Simulation summary

Ru4RhNi in P3m1, (11-20) facet, 8.0 Å slab; DFT (r2SCAN); γ_surf 3.20 J m-2
SnGe6Si9 in Pm, lead substitutional on silicon (site 1 of 9), substitution level 1/18; DFT (r2SCAN); substitution energy 0.98 eV
Sc5RhPd4 in P4/mmm, (101) facet, 12.8 Å slab; SevenNet-0 (machine-learned potential); γ_surf 1.29 J m-2
VSn2 in I4/mcm, (101) facet, 8.3 Å slab; hybrid DFT (HSE06); DOS within ~0.2 eV of E_F 0.445 states/eV per atom
Mg2Al2Se3Te2 in P-3m1, neutral xenon interstitial, 63 atoms per supercell, pure elements as reference; r2SCAN+D3(BJ); E_f 3.53 eV
Li2GeZrSe4 in P2/m, chlorine substitutional on selenium (next to 1 Ge, 3 Li and 2 Zr), substitution level 1/16; DFT (r2SCAN); substitution energy -0.35 eV
Y6Ru8BiSb in P2/m; PET-OMat-S (machine-learned potential); E_form -0.25 eV per atom
Y3PtIn5 in P-62m; DFT (PBEsol); K_0 81 GPa
AgCu8In3 in Cm, neutral In vacancy (next to 1 Ag, 12 Cu and 3 In), 36-atom cell; DFT-LDA; DOS within ~0.4 eV of E_F 0.353 states/eV per atom
TaSnS3Se in P3m1, neutral vacancy on the sulfur sublattice (site 1 of 3), 24-atom supercell; HSE06+D3(BJ); DOS within ~0.4 eV of E_F 0.124 states/eV per atom
Cs2GeCl4Br2 in I4/mmm, (100) facet, 11.1 Å slab; hybrid DFT (HSE06); γ_surf 0.10 J m-2
NiFe, (110)-oriented slab, approx. thickness: 10 Å, orientation: {110} (parent cubic basis), substitution: Mo for outermost Fe; vdW-DF-cx; DOS within ~0.2 eV of E_F 1.396 states/eV per atom; spin polarisation near the Fermi level -29.56 %; max. atomic spin moment m_s 2.466 μ_B
ZnMn2Te4 in I41/amd, Al substituting for Zn, 1 in 4; hybrid DFT (HSE06); substitution energy -0.48 eV
Ag4Zn5 in I4/mmm, (100) surface, 8.2 Å film; DFT (r2SCAN); DOS within ~0.2 eV of E_F 0.316 states/eV per atom
Zr3IrRhAuZn3 in P3, iron substitutional on iridium, substitution level 1/6; r2SCAN+rVV10 (remark: doubtful: it includes the strain energy of another functional's geometry); substitution energy 2.21 eV
La5FeAg2 in Pbam, (010) surface, 12.2 Å film; MS-PBEl; WF 2.86 eV
hexagonal LaH3O3; r2SCAN+D3(BJ)+SOC; volume per atom 10.0 Å³/atom
Al8C3N4 in R-3m, antimony substitutional on aluminum (next to 3 C), substitution level 1/24; PET-OMAD-S (machine-learned potential); substitution energy 2.45 eV
ScCu5Ga7 in Cm, silicon substitutional on gallium (next to 4 Cu, 9 Ga and 1 Sc), substitution level 1/14; DFT (PBEsol); DOS within ~0.4 eV of E_F 0.266 states/eV per atom
GeAs2Te4 in R-3m, rhenium substitutional on germanium, substitution level 1/4; DFT (PBEsol) (remark: doubtful: the moment doesn't fit the electron count, so bands are partly filled on this k-mesh); net magnetic moment of the simulation cell (spin only) 1.304 μ_B; max. atomic spin moment m_s 1.023 μ_B
BaCa3Pd in I4mm, (100) facet, 5.7 Å slab; DFT (r2SCAN); γ_surf 0.44 J m-2
TaWSi in Pnma, neutral tantalum antisite on the silicon site, 24-atom supercell; DFT (r2SCAN); average outward movement of the atoms coordinating the defect site 0.090 Å; largest host-atom relaxation distance 0.128 Å
laurionite-type SrHOI, (010) facet, 6.3 Å slab; hybrid DFT (HSE06); calculated lowest direct bandgap 4.195 eV
SnSi3C2Ge2 in Pm, neutral Si vacancy (site 3 of 6), 32-atom cell, from the pure elements; DFT (r2SCAN); E_f 0.90 eV